## BiSbSeTe2 (R3m), 2D sheet, 3-layer stack
r2SCAN+D3(BJ) results
calculated band-gap energy: 0.2 eV

## ordered Si0.5Ge0.5 (R-3m), (0001)-oriented surface, hydrogen-terminated film, 12.9 Å thick
r2SCAN results
calculated band-gap energy: 1.2 eV
measured: Si0.5Ge0.5 (alloy, amorphous): optical gap = 1.43 eV (film, hydrogenated a-Si,Ge:H, about 50 at.% Ge, magnetron sputtered, Tauc plot)

## HfS2, 2D sheet
PBE results
calculated band-gap energy: 1.2 eV

## ordered Mg0.5Zn0.5SnO3 (R3)
PBE0@PBE results
calculated band-gap energy: 4.5 eV

## Ti2HfCN2 (Imm2), (010) surface, 6.5 Å film
PBEsol results
calculated band-gap energy: 0.0 eV

## Ge2S5Sc2 (P-3m1), 2D sheet, 2-layer stack
rev-vdW-DF2 results
calculated band-gap energy: 1.0 eV

## rock-salt MgS (Fm-3m)
HSE06@PBE results
calculated band-gap energy: 3.9 eV

## NiAs-type MgTe (P63/mmc), (10-10) surface, 10.9 Å film
r2SCAN results
calculated band-gap energy: 1.9 eV
measured: bulk MgTe (phase not stated): band gap = 3.49 eV

## InS (Pnnm), (010)-oriented surface, 10.7-Å-thick slab
PBE+D3 results
calculated band-gap energy: 0.0 eV
measured: bulk InS (orthorhombic, Pnnm): band gap = 1.9 eV

## BrRe3Se2Te2 (P-1), 2D sheet, 1L
HSE06@PBE results
calculated band-gap energy: 1.3 eV

## As3P (R-3m)
HSEsol results
calculated band-gap energy: 0.0 eV

## LiH (Fm-3m)
LDA results
calculated band-gap energy: 2.6 eV